Simulation summary

| crystal | symmetry | case | theory | remark | result |
|---|---|---|---|---|---|
| WIr4 | I4/m | - | EV93 | - | density of states within about 0.2 eV of the Fermi energy 0.850 states/eV per atom |
| CaCoNiGe2 | I-4m2, No. 119 | - | MGGAC | - | net magnetization 0.22 μB per atom |
| FeHg2SeTe2 | C2/m, No. 12 | - | DFT-HSE06 | - | maximum atom-resolved spin moment 2.951 μ_B |
| Sr3Al2In4 | C2/m, No. 12 | - | BEEF-vdW | - | density of states within about 0.2 eV of the Fermi energy 0.394 states/eV per atom |
| MnFeCo3Ni3 | Cccm, No. 66 | +2% biaxial strain in (001), no Poisson relaxation | DFT-r2SCAN | - | average nearest-neighbor distance ⟨d_NN⟩ 2.510 Å; minimum first-shell distance around Fe 2.507 Å; maximum distance from Fe to its first-shell neighbors 2.546 Å |
| Sc3VIr4 | R-3m, No. 166 | - | DFT-r2SCAN | - | V/N 16.1 A^3/atom |
| Ta7Nb | C2/m, No. 12 | - | DFT-r2SCAN | - | crystal density 15.61 g/cc; average nearest-neighbor distance ⟨d_NN⟩ 2.845 Å; cell length a 9.913 Å; cell length b 4.684 Å; length of lattice vector c 6.606 Å; cell angle beta (conventional cell) 109.4 ° |
| In7NSb6 | R3m | - | GAM | - | density of states within about 0.4 eV of the Fermi energy 0.143 states/eV per atom |
| NiAg | Pmma, No. 51 | NM calculation | DFT-HSE06 | - | density of states within about 0.4 eV of the Fermi energy 0.537 states/eV per atom |
| SnPbSeTe | P4/nmm | +1.5% biaxial strain in the (001) plane, other dimensions held | TASK | - | calculated E_g (direct) 0.586 eV |
| C5H4N2O3S2 | P-1 | at 1 GPa | rVV10 | without LO-TO splitting | highest phonon wavenumber at q = 0 (without LO–TO splitting) 3412 1/cm |
| Pb3Nb2TiO9 | P-3m1, No. 164 | lattice fixed to that of Ba3Nb2TiO9 | DFT-PBEsol | - | bulk elastic modulus 163 GPa |
| C4H3Cl2NS | P21/c, No. 14 | at p = 3 GPa | DFT (LDA) | - | calculated E_g 2.69 eV |
| YTaS4 | P2/m, No. 10 | - | BEEF-vdW | - | V/N 25.1 A^3/atom |
| LaLi5 | F-43m, No. 216 | - | r²SCAN+SOC | - | V/N 23.6 A^3/atom |
| C3H5N9 | P-1, No. 2 | (001)-plane biaxial strain: -1.5% | HSE06+D3 | - | calculated E_g (direct) 4.797 eV; strain-induced change in total energy 0.928 meV atom⁻¹; mean in-plane stress σ_∥ (positive = tensile) -0.832 GPa |
| Hf3Si3N8 | C2, No. 5 | - | DFT-r2SCAN | - | cell length a 9.278 Å; cell length b 7.335 Å; length of lattice vector c 6.596 Å; crystal density 7.485 g/cc; average nearest-neighbor distance ⟨d_NN⟩ 1.793 Å; cell angle beta (conventional cell) 133.7 ° |
| Mg3HgN2O | P4/mmm, No. 123 | - | CHGNet 0.3.0 (machine-learned potential) | - | single-crystal elastic constant C44 13.46 GPa; Hill-averaged Poisson ratio 0.332; v_L (polycrystal) 4.412 km/s; polycrystalline transverse sound velocity 2.214 km/s; Debye temperature derived from elastic moduli 322.7 K |
| mercury oxide | P63mc, No. 186 | - | DFT-r2SCAN | doubtful: two programs disagree under PBEsol | average nearest-neighbor distance ⟨d_NN⟩ 2.231 Å; length of lattice vector c 11.27 Å |
| TiMo5NiPt | Pmm2 | - | EAM (force field) | - | lowest optical-branch frequency at the BZ center (negative for an imaginary mode) 102.7 1/cm |
| LuIrAl | P-62m | - | PBEsol+SOC | - | calculated E_g 0.00 eV |
| AgAuGa2Se4 | I-4, No. 82 | +2.25% uniaxial deformation along [100] | DFT-HSE06 | - | calculated E_g 0.80 eV |
| Zr3TaCr8 | R3m | - | SevenNet-0 (machine-learned potential) | - | E_form -0.13 eV atom⁻¹ |
| Si2CP4 | Aea2, No. 41 | - | DFT-PBEsol | - | density of states within about 0.4 eV of the Fermi energy 0.151 states/eV per atom |